Relaxed structures from a DFT study of N2 adsorbed on Ir(211) precovered with 9.1 NH per nm²

They can include metastable forms and reference structures, such as a clean host or a free molecule. Learned potentials proposed many of the starting structures, and made any amorphous part.

A slab (H10Ir72N12), relaxed in rev-vdW-DF2 with the first 36 atoms held:
94
Lattice="10.5678 0 0 -2.1136 10.3543 0 0 0 25" pbc="T T F"
Ir 9.511 0.863 6
Ir 7.397 2.589 6
Ir 5.284 4.314 6
Ir 3.17 6.04 6
Ir 1.057 7.766 6
Ir -1.057 9.492 6
Ir 3.523 0 6.788
Ir 1.409 1.726 6.788
Ir -0.705 3.451 6.788
Ir 7.75 5.177 6.788
Ir 5.636 6.903 6.788
Ir 3.523 8.629 6.788
Ir 5.988 0.863 7.575
Ir 3.875 2.589 7.575
Ir 1.761 4.314 7.575
Ir -0.352 6.04 7.575
Ir 8.102 7.766 7.575
Ir 5.988 9.492 7.575
Ir 0 0 8.363
Ir 8.454 1.726 8.363
Ir 6.341 3.451 8.363
Ir 4.227 5.177 8.363
Ir 2.114 6.903 8.363
Ir 0 8.629 8.363
Ir 2.466 0.863 9.151
Ir 0.352 2.589 9.151
Ir 8.806 4.314 9.151
Ir 6.693 6.04 9.151
Ir 4.579 7.766 9.151
Ir 2.466 9.492 9.151
Ir 7.045 0 9.938
Ir 4.932 1.726 9.938
Ir 2.818 3.451 9.938
Ir 0.705 5.177 9.938
Ir -1.409 6.903 9.938
Ir 7.045 8.629 9.938
Ir 9.505 0.856 10.704
Ir 7.394 2.582 10.712
Ir 5.277 4.303 10.706
Ir 3.168 6.038 10.684
Ir 1.047 7.756 10.706
Ir -1.062 9.487 10.712
Ir 7.738 5.178 11.443
Ir 1.413 10.343 11.442
Ir 1.413 1.717 11.471
Ir 9.854 3.453 11.471
Ir 5.609 6.896 11.505
Ir 3.522 8.601 11.504
Ir 5.995 0.857 12.282
Ir 3.866 2.571 12.317
Ir 1.74 4.288 12.301
Ir -0.367 6.027 12.317
Ir 8.096 7.771 12.282
Ir 5.996 9.501 12.303
Ir 4.192 5.171 13.033
Ir 2.115 6.867 13.033
Ir 8.409 1.674 13.148
Ir 6.277 3.427 13.127
Ir -0.011 8.561 13.127
Ir 8.412 10.299 13.149
Ir 6.697 6.078 13.761
Ir 2.502 9.502 13.76
Ir 2.5 0.837 13.941
Ir 0.404 2.652 13.903
Ir 8.774 4.342 13.941
Ir 4.503 7.673 13.95
Ir 6.987 0.012 14.702
Ir 4.962 1.726 14.714
Ir 2.893 3.601 14.718
Ir 0.836 5.281 14.718
Ir -1.415 6.933 14.714
Ir 7.069 8.573 14.702
N 0.7 0.875 14.777
N 9.172 2.586 14.777
N 6.926 4.394 14.782
N 0.807 9.39 14.782
H 0.413 0.61 15.728
H 8.97 2.252 15.728
H 6.574 4.125 15.712
H 0.614 8.991 15.712
N 4.133 7.219 15.768
N 4.381 3.162 15.926
N 0.109 6.651 15.926
N 6.346 9.929 15.923
N 5.828 0.696 16.153
N 1.833 4.402 16.175
N 7.971 7.575 16.153
H 2.331 5.011 16.845
N 3.908 6.943 16.833
H 4.168 2.957 16.913
H -0.05 6.401 16.912
H 6.159 9.7 16.91
H 6.25 1.199 16.951
H 8.379 8.089 16.951

A slab (H10Ir72N12), relaxed in rev-vdW-DF2 with the first 36 atoms held:
94
Lattice="10.5678 0 0 -2.1136 10.3543 0 0 0 25" pbc="T T F"
Ir 9.511 0.863 6
Ir 7.397 2.589 6
Ir 5.284 4.314 6
Ir 3.17 6.04 6
Ir 1.057 7.766 6
Ir -1.057 9.492 6
Ir 3.523 0 6.788
Ir 1.409 1.726 6.788
Ir -0.705 3.451 6.788
Ir 7.75 5.177 6.788
Ir 5.636 6.903 6.788
Ir 3.523 8.629 6.788
Ir 5.988 0.863 7.575
Ir 3.875 2.589 7.575
Ir 1.761 4.314 7.575
Ir -0.352 6.04 7.575
Ir 8.102 7.766 7.575
Ir 5.988 9.492 7.575
Ir 0 0 8.363
Ir 8.454 1.726 8.363
Ir 6.341 3.451 8.363
Ir 4.227 5.177 8.363
Ir 2.114 6.903 8.363
Ir 0 8.629 8.363
Ir 2.466 0.863 9.151
Ir 0.352 2.589 9.151
Ir 8.806 4.314 9.151
Ir 6.693 6.04 9.151
Ir 4.579 7.766 9.151
Ir 2.466 9.492 9.151
Ir 7.045 0 9.938
Ir 4.932 1.726 9.938
Ir 2.818 3.451 9.938
Ir 0.705 5.177 9.938
Ir -1.409 6.903 9.938
Ir 7.045 8.629 9.938
Ir 9.507 0.855 10.713
Ir 7.396 2.587 10.712
Ir 5.277 4.312 10.7
Ir 3.157 6.03 10.696
Ir 1.054 7.762 10.706
Ir -1.071 9.484 10.7
Ir 1.409 1.723 11.444
Ir -0.702 3.453 11.463
Ir 7.75 5.182 11.454
Ir 5.613 6.894 11.481
Ir 3.512 8.623 11.459
Ir 1.426 10.311 11.525
Ir 6.006 0.893 12.254
Ir 3.881 2.578 12.293
Ir 1.747 4.299 12.307
Ir -0.364 6.034 12.316
Ir 8.099 7.767 12.283
Ir 5.986 9.493 12.311
Ir 4.203 5.16 13.049
Ir 8.412 1.68 13.131
Ir 6.29 3.432 13.15
Ir 2.078 6.866 13.117
Ir -0.016 8.611 13.054
Ir 8.428 10.295 13.167
Ir 2.444 0.843 13.785
Ir 6.671 6.094 13.792
Ir 4.591 7.703 13.837
Ir 0.392 2.608 13.899
Ir 8.783 4.348 13.944
Ir 2.402 9.498 13.963
Ir 4.898 1.694 14.639
Ir 4.899 10.328 14.643
Ir 2.863 3.59 14.727
Ir 0.752 5.191 14.721
Ir -1.345 7.013 14.712
Ir 7.05 8.583 14.733
N 0.749 0.829 14.813
N 9.156 2.573 14.771
N 6.946 4.406 14.796
N 2.819 7.697 14.777
N 5.285 0.019 15.669
H 8.944 2.215 15.713
H 6.645 4.125 15.738
H 2.461 7.417 15.701
H 0.457 0.575 15.765
N 4.272 3 15.948
N 0.163 6.636 15.936
N 6.308 9.955 15.966
N 1.717 4.266 16.19
N 8.084 7.704 16.15
H 2.937 10.095 16.629
H 4.076 2.801 16.938
H 2.178 4.867 16.894
H -0.082 6.359 16.899
H 8.475 8.255 16.929
H 6.073 9.653 16.924
N 0.775 9.548 17.604
N -0.284 9.845 17.55

A slab (H10Ir72N12), relaxed in rev-vdW-DF2 with the first 36 atoms held:
94
Lattice="10.5678 0 0 -2.1136 10.3543 0 0 0 25" pbc="T T F"
Ir 9.511 0.863 6
Ir 7.397 2.589 6
Ir 5.284 4.314 6
Ir 3.17 6.04 6
Ir 1.057 7.766 6
Ir -1.057 9.492 6
Ir 3.523 0 6.788
Ir 1.409 1.726 6.788
Ir -0.705 3.451 6.788
Ir 7.75 5.177 6.788
Ir 5.636 6.903 6.788
Ir 3.523 8.629 6.788
Ir 5.988 0.863 7.575
Ir 3.875 2.589 7.575
Ir 1.761 4.314 7.575
Ir -0.352 6.04 7.575
Ir 8.102 7.766 7.575
Ir 5.988 9.492 7.575
Ir 0 0 8.363
Ir 8.454 1.726 8.363
Ir 6.341 3.451 8.363
Ir 4.227 5.177 8.363
Ir 2.114 6.903 8.363
Ir 0 8.629 8.363
Ir 2.466 0.863 9.151
Ir 0.352 2.589 9.151
Ir 8.806 4.314 9.151
Ir 6.693 6.04 9.151
Ir 4.579 7.766 9.151
Ir 2.466 9.492 9.151
Ir 7.045 0 9.938
Ir 4.932 1.726 9.938
Ir 2.818 3.451 9.938
Ir 0.705 5.177 9.938
Ir -1.409 6.903 9.938
Ir 7.045 8.629 9.938
Ir 9.505 0.855 10.713
Ir 7.389 2.579 10.718
Ir 5.278 4.306 10.704
Ir 3.157 6.034 10.702
Ir 1.054 7.753 10.709
Ir -1.073 9.485 10.699
Ir 3.517 8.625 11.447
Ir 1.406 1.722 11.452
Ir 9.859 3.445 11.47
Ir 7.744 5.175 11.461
Ir 5.609 6.894 11.486
Ir 1.398 10.327 11.479
Ir 5.985 0.864 12.292
Ir 3.882 2.589 12.299
Ir 1.749 4.301 12.304
Ir -0.36 6.031 12.316
Ir 8.098 7.767 12.282
Ir 5.995 9.495 12.309
Ir -0.012 8.609 13.047
Ir 8.413 1.67 13.134
Ir 4.207 5.169 13.053
Ir 6.283 3.43 13.151
Ir 2.091 6.871 13.154
Ir 8.447 10.301 13.159
Ir 2.503 0.829 13.801
Ir 6.67 6.097 13.798
Ir 4.58 7.728 13.841
Ir 2.448 9.511 13.803
Ir 0.406 2.606 13.887
Ir 8.785 4.339 13.94
Ir 7.021 0.018 14.712
Ir 4.942 1.652 14.72
Ir 2.851 3.572 14.711
Ir 0.765 5.192 14.722
Ir -1.363 7.017 14.705
Ir 7.048 8.593 14.714
N 0.792 0.827 14.798
N 9.177 2.567 14.769
N 6.948 4.408 14.797
N 2.816 7.81 14.8
H 8.981 2.192 15.707
H 6.644 4.143 15.742
H 2.507 7.56 15.748
H 0.515 0.579 15.756
N 4.285 3.048 15.915
N 0.117 6.599 15.921
N 6.425 10.029 15.933
N 8.079 7.727 16.148
N 5.869 0.682 16.167
N 1.725 4.261 16.186
H 6.285 1.219 16.945
H 4.142 2.91 16.924
H 2.194 4.856 16.89
H -0.074 6.388 16.911
H 8.499 8.299 16.898
H 6.201 9.745 16.899
N 0.213 9.859 17.382
N 1.117 9.24 17.498

A slab (H10Ir72N12), relaxed in rev-vdW-DF2 with the first 36 atoms held:
94
Lattice="10.5678 0 0 -2.1136 10.3543 0 0 0 25" pbc="T T F"
Ir 9.511 0.863 6
Ir 7.397 2.589 6
Ir 5.284 4.314 6
Ir 3.17 6.04 6
Ir 1.057 7.766 6
Ir -1.057 9.492 6
Ir 3.523 0 6.788
Ir 1.409 1.726 6.788
Ir -0.705 3.451 6.788
Ir 7.75 5.177 6.788
Ir 5.636 6.903 6.788
Ir 3.523 8.629 6.788
Ir 5.988 0.863 7.575
Ir 3.875 2.589 7.575
Ir 1.761 4.314 7.575
Ir -0.352 6.04 7.575
Ir 8.102 7.766 7.575
Ir 5.988 9.492 7.575
Ir 0 0 8.363
Ir 8.454 1.726 8.363
Ir 6.341 3.451 8.363
Ir 4.227 5.177 8.363
Ir 2.114 6.903 8.363
Ir 0 8.629 8.363
Ir 2.466 0.863 9.151
Ir 0.352 2.589 9.151
Ir 8.806 4.314 9.151
Ir 6.693 6.04 9.151
Ir 4.579 7.766 9.151
Ir 2.466 9.492 9.151
Ir 7.045 0 9.938
Ir 4.932 1.726 9.938
Ir 2.818 3.451 9.938
Ir 0.705 5.177 9.938
Ir -1.409 6.903 9.938
Ir 7.045 8.629 9.938
Ir 9.507 0.855 10.713
Ir 7.396 2.587 10.713
Ir 5.277 4.312 10.7
Ir 3.157 6.03 10.696
Ir 1.054 7.761 10.706
Ir -1.071 9.484 10.7
Ir 1.409 1.722 11.445
Ir -0.702 3.452 11.463
Ir 7.751 5.181 11.454
Ir 5.613 6.894 11.481
Ir 3.511 8.623 11.458
Ir 1.426 10.311 11.525
Ir 6.006 0.893 12.254
Ir 3.881 2.578 12.294
Ir 1.746 4.298 12.308
Ir -0.364 6.033 12.316
Ir 8.099 7.768 12.283
Ir 5.986 9.494 12.312
Ir 8.411 1.678 13.134
Ir 4.203 5.16 13.05
Ir 2.077 6.864 13.117
Ir -0.017 8.611 13.052
Ir 6.289 3.433 13.151
Ir 8.429 10.296 13.169
Ir 2.444 0.842 13.785
Ir 6.674 6.096 13.793
Ir 4.592 7.706 13.832
Ir 0.393 2.608 13.901
Ir 8.783 4.346 13.939
Ir 2.4 9.497 13.963
Ir 4.897 1.693 14.639
Ir 4.892 10.329 14.646
Ir 2.862 3.592 14.728
Ir 0.754 5.191 14.722
Ir -1.355 7.015 14.71
Ir 7.049 8.585 14.734
N 0.752 0.828 14.817
N 9.156 2.573 14.772
N 6.949 4.407 14.796
N 2.823 7.696 14.773
N 5.273 0.017 15.673
H 8.941 2.221 15.714
H 6.66 4.131 15.743
H 2.49 7.415 15.706
H 0.462 0.572 15.768
N 4.27 2.997 15.946
N 0.146 6.627 15.926
N 6.301 9.95 15.968
N 1.718 4.269 16.192
N 8.085 7.711 16.159
H 2.923 10.099 16.635
H 4.075 2.796 16.936
H 2.176 4.873 16.896
H -0.076 6.384 16.903
H 8.504 8.278 16.913
H 6.064 9.645 16.924
N 4.522 6.441 17.395
N 5.389 5.765 17.455

A slab (H10Ir72N10), relaxed in rev-vdW-DF2 with the first 36 atoms held:
92
Lattice="10.5678 0 0 -2.1136 10.3543 0 0 0 25" pbc="T T F"
Ir 9.511 0.863 6
Ir 7.397 2.589 6
Ir 5.284 4.314 6
Ir 3.17 6.04 6
Ir 1.057 7.766 6
Ir -1.057 9.492 6
Ir 3.523 0 6.788
Ir 1.409 1.726 6.788
Ir -0.705 3.451 6.788
Ir 7.75 5.177 6.788
Ir 5.636 6.903 6.788
Ir 3.523 8.629 6.788
Ir 5.988 0.863 7.575
Ir 3.875 2.589 7.575
Ir 1.761 4.314 7.575
Ir -0.352 6.04 7.575
Ir 8.102 7.766 7.575
Ir 5.988 9.492 7.575
Ir 0 0 8.363
Ir 8.454 1.726 8.363
Ir 6.341 3.451 8.363
Ir 4.227 5.177 8.363
Ir 2.114 6.903 8.363
Ir 0 8.629 8.363
Ir 2.466 0.863 9.151
Ir 0.352 2.589 9.151
Ir 8.806 4.314 9.151
Ir 6.693 6.04 9.151
Ir 4.579 7.766 9.151
Ir 2.466 9.492 9.151
Ir 7.045 0 9.938
Ir 4.932 1.726 9.938
Ir 2.818 3.451 9.938
Ir 0.705 5.177 9.938
Ir -1.409 6.903 9.938
Ir 7.045 8.629 9.938
Ir 9.5 0.849 10.708
Ir 7.395 2.579 10.716
Ir 5.279 4.301 10.708
Ir 3.162 6.03 10.681
Ir 1.045 7.759 10.707
Ir -1.065 9.487 10.716
Ir 7.74 5.174 11.45
Ir 1.408 10.344 11.45
Ir 1.411 1.72 11.473
Ir 9.857 3.452 11.473
Ir 5.622 6.887 11.464
Ir 3.509 8.612 11.464
Ir 5.991 0.861 12.285
Ir 3.865 2.573 12.316
Ir 1.745 4.294 12.302
Ir -0.365 6.027 12.316
Ir 8.1 7.768 12.285
Ir 5.997 9.502 12.306
Ir 6.273 3.427 13.119
Ir 4.195 5.204 13.065
Ir 2.146 6.877 13.065
Ir -0.01 8.558 13.119
Ir 8.41 1.678 13.151
Ir 8.416 10.302 13.151
Ir 6.648 6.087 13.774
Ir 4.551 7.731 13.767
Ir 2.521 9.457 13.774
Ir 2.504 0.837 13.945
Ir 0.403 2.651 13.909
Ir 8.774 4.346 13.945
Ir 4.964 1.719 14.708
Ir 2.9 3.6 14.717
Ir 0.834 5.286 14.717
Ir 9.147 6.933 14.708
Ir 7.037 8.556 14.716
Ir 4.863 10.332 14.716
N 0.703 0.872 14.782
N 9.168 2.588 14.782
N 6.921 4.401 14.773
N 0.815 9.387 14.773
H 0.415 0.608 15.733
H 8.967 2.254 15.733
H 6.547 4.132 15.695
H 0.626 8.967 15.695
N 4.402 3.171 15.923
N 0.113 6.674 15.923
N 6.357 9.942 15.936
N 5.84 0.71 16.151
N 1.866 4.442 16.166
N 7.983 7.59 16.151
H 2.372 5.061 16.821
H 6.272 1.212 16.944
H 4.166 2.936 16.898
H -0.07 6.395 16.898
H 8.388 8.113 16.944
H 6.154 9.694 16.916
